We ran rev-vdW-DF2 on an ordered monolayer of the amine C12H27N (R-NH2 → RNH2*, R = dodecyl) on bare θ-TaN(0001), ending in Ta (3.84 molecules per nm², 2 per cell) (remark: this kind of calculation missed its lab check; such tilts were far too large) and found that its mean chain tilt from the substrate normal is 49 °.

We ran rev-vdW-DF2 on an ordered monolayer of the amine C6H7N (R-NH2 → RNH2*, R = phenyl) on bare GaN(10-10) (2.43 molecules per nm², 2 per cell) (remark: this kind of calculation missed its lab check; such tilts were far too large; protons moved, so the layer isn't quite the equation's product) and found that its mean chain tilt from the substrate normal is 65.5 °.

When an ordered monolayer of the silanetriol C12H12O3Si (O-H* + R-Si(OH)3 → O-Si(OH)2R* + H2O, R = biphenyl-4-yl) on 4H-SiC(0001) with one OH on every top-layer Si atom (3.49 molecules per nm², 2 per cell) is calculated with rev-vdW-DF2 (remark: this kind of calculation missed its lab check; on the hexagonally stacked one of this polytype's two terraces; such tilts were far too large; the silanes aren't cross-linked), the mean chain tilt from the substrate normal is 38 °.

When an ordered monolayer of the alcohol C4H10O (R-OH → RO* + H*, R = butyl, H* on a surface anion) on clean (001) surface of monoclinic ZrO2 (2.48 molecules per nm², 2 per cell) is calculated with rev-vdW-DF2 (remark: this kind of calculation missed its lab check; such tilts were far too large), the mean chain tilt from the substrate normal is 64.5 °.

When an ordered monolayer of the amine C6H7N (R-NH2 → RNH2*, R = phenyl) on bare Ti(0001) substrate (4.49 molecules per nm², 2 per cell) is calculated with rev-vdW-DF2 (remark: this kind of calculation missed its lab check; r2SCAN+rVV10's magnetism here may be an artefact; such tilts were far too large; not every molecule is bonded to the surface; a ring has leant over, and binds through its carbons; without spin, though the layer may be magnetic), the mean chain tilt from the substrate normal is 78.5 °.

When an ordered monolayer of the phosphonic acid C18H39O3P (R-PO(OH)2 → RPO3H* + H*, R = octadecyl, H* on a surface anion) on bare β-Ga2O3(010) (2.91 molecules per nm², 2 per cell) is calculated with rev-vdW-DF2 (remark: this kind of calculation missed its lab check; such tilts were far too large; protons moved, so the layer isn't quite the equation's product; includes a rearrangement of the surface), the mean chain tilt from the substrate normal is 58 °.

When an ordered monolayer of the amine C4H11N (R-NH2 → RNH2*, R = butyl) on clean TiC(100) surface (4.29 molecules per nm², 2 per cell) is calculated with rev-vdW-DF2 (remark: this kind of calculation missed its lab check; such tilts were far too large), the mean chain tilt from the substrate normal is 47.5 °.

When an ordered monolayer of the aminosilane C22H49NSi (O-H* + R-SiMe2(NMe2) → O-SiMe2R* + HNMe2, R = octadecyl) on hydroxylated wurtzite ZnO(0001), with 5.6 bridging OH per nm² (2.22 molecules per nm², 2 per cell) is calculated with rev-vdW-DF2 (remark: this kind of calculation missed its lab check; the polar slab has an unscreened field; such tilts were far too large), the mean chain tilt from the substrate normal is 65 °.

When an ordered monolayer of the phosphonic acid C11H26NO3P (R-PO(OH)2 → RPO3H* + H*, R = 11-aminoundecyl, H* on a surface anion) on clean AlN(10-10) surface (4.32 molecules per nm², 2 per cell) is calculated with rev-vdW-DF2 (remark: this kind of calculation missed its lab check; such tilts were far too large; protons moved, so the layer isn't quite the equation's product; the molecules pull a cation off the surface, and may etch it), the mean chain tilt from the substrate normal is 40 °.

We ran rev-vdW-DF2 on an ordered monolayer of the alcohol C10H5F17O (R-OH → RO* + H*, R = 1H,1H,2H,2H-perfluorodecyl, H* on a surface anion) on uncovered (0001) surface of the hexagonal phase of La2O3 (2.99 molecules per nm², 2 per cell) (remark: this kind of calculation missed its lab check; such tilts were far too large; includes a rearrangement of the surface) and found that its mean chain tilt from the substrate normal is 41.5 °.

When an ordered monolayer of the phosphonic acid C11H26NO3P (R-PO(OH)2 → RPO3H* + ½ H2, R = 11-aminoundecyl) on bare Ag(111) substrate (3.97 molecules per nm², 2 per cell) is calculated with rev-vdW-DF2 (remark: this kind of calculation missed its lab check; such tilts were far too large), the mean chain tilt from the substrate normal is 45 °.

When an ordered monolayer of the carboxylic acid C8H8O2 (R-COOH → RCOO* + ½ H2, R = benzyl) on bare Rh(111) substrate (4.02 molecules per nm², 2 per cell) is calculated with rev-vdW-DF2 (remark: this kind of calculation missed its lab check; such tilts were far too large), the mean chain tilt from the substrate normal is 66.5 °.

We ran rev-vdW-DF2 on an ordered monolayer of C6H6O (R-OH → RO* + ½ H2, R = phenyl) on clean TiN(100) surface (3.2 molecules per nm², 2 per cell) (remark: this kind of calculation missed its lab check; such tilts were far too large; a ring has leant over, and binds through its carbons) and found that its mean chain tilt from the substrate normal is 65 °.

When an ordered monolayer of the amine C12H27N (R-NH2 → RNH2*, R = dodecyl) on bare WC(0001), ending in W (5.47 molecules per nm², 2 per cell) is calculated with rev-vdW-DF2 (remark: this kind of calculation missed its lab check; such tilts were far too large), the mean chain tilt from the substrate normal is 25.5 °.

When an ordered monolayer of the thiol C6H6S (R-SH → RS* + ½ H2, R = phenyl) on bare Nb(110) substrate (3.72 molecules per nm², 2 per cell) is calculated with rev-vdW-DF2 (remark: this kind of calculation missed its lab check; such tilts were far too large; a ring has leant over, and binds through its carbons), the mean chain tilt from the substrate normal is 51 °.

When an ordered monolayer of the carboxylic acid C7H6O2 (R-COOH → RCOO* + ½ H2, R = phenyl) on bare Pd(111) substrate (4.36 molecules per nm², 2 per cell) is calculated with rev-vdW-DF2 (remark: this kind of calculation missed its lab check; r2SCAN+rVV10's magnetism here may be an artefact; such tilts were far too large), the mean chain tilt from the substrate normal is 8.5 °.

We ran rev-vdW-DF2 on an ordered monolayer of the thiol C12H26S (R-SH → RS* + ½ H2, R = dodecyl) on bare Cu(110) substrate (4.46 molecules per nm², 2 per cell) (remark: this kind of calculation missed its lab check; without the metal adatoms that real thiolates bind; such tilts were far too large) and found that its mean chain tilt from the substrate normal is 42.5 °.

When an ordered monolayer of the phosphonic acid C10H6F17O3P (R-PO(OH)2 → RPO3H* + ½ H2, R = 1H,1H,2H,2H-perfluorodecyl) on clean NiAl(110) surface (2.47 molecules per nm², 2 per cell) is calculated with rev-vdW-DF2 (remark: this kind of calculation missed its lab check; such tilts were far too large), the mean chain tilt from the substrate normal is 51 °.

We ran rev-vdW-DF2 on an ordered monolayer of the amine C12H27N (R-NH2 → RNH2*, R = dodecyl) on bare Au(111) substrate (5.49 molecules per nm², 2 per cell) (remark: this kind of calculation missed its lab check; such tilts were far too large; without the herringbone reconstruction; not every molecule is bonded to the surface) and found that its mean chain tilt from the substrate normal is 22 °.

We ran rev-vdW-DF2 on an ordered monolayer of the carboxylic acid C13H23F3O2 (R-COOH → RCOO* + H*, R = 12,12,12-trifluorododecyl, H* on a surface anion) on clean TiO2 anatase (101) (3.88 molecules per nm², 3 per cell) (remark: this kind of calculation missed its lab check; such tilts were far too large; protons moved, so the layer isn't quite the equation's product) and found that its mean chain tilt from the substrate normal is 47.7 °.

We ran rev-vdW-DF2 on an ordered monolayer of the carboxylic acid C8H8O2 (R-COOH → RCOO* + ½ H2, R = benzyl) on bare Ru(0001) substrate (3.97 molecules per nm², 2 per cell) (remark: this kind of calculation missed its lab check; such tilts were far too large) and found that its mean chain tilt from the substrate normal is 56 °.

We ran rev-vdW-DF2 on an ordered monolayer of the carboxylic acid C13H26O2 (R-COOH → RCOO* + ½ H2, R = dodecyl) on bare Pt(111) substrate (4.28 molecules per nm², 2 per cell) (remark: this kind of calculation missed its lab check; such tilts were far too large) and found that its mean chain tilt from the substrate normal is 43 °.

When an ordered monolayer of the thiol C10H5F17S (R-SH → RS* + H*, R = 1H,1H,2H,2H-perfluorodecyl, H* on a surface anion) on bare rutile SnO2(110) (3.11 molecules per nm², 2 per cell) is calculated with rev-vdW-DF2 (remark: this kind of calculation missed its lab check; sensitive to the slab's thickness; such tilts were far too large), the mean chain tilt from the substrate normal is 34 °.

When an ordered monolayer of the thiol C7H8S (R-SH → RS* + ½ H2, R = benzyl) on bare W(110) (4.04 molecules per nm², 2 per cell) is calculated with rev-vdW-DF2 (remark: this kind of calculation missed its lab check; such tilts were far too large), the mean chain tilt from the substrate normal is 64.5 °.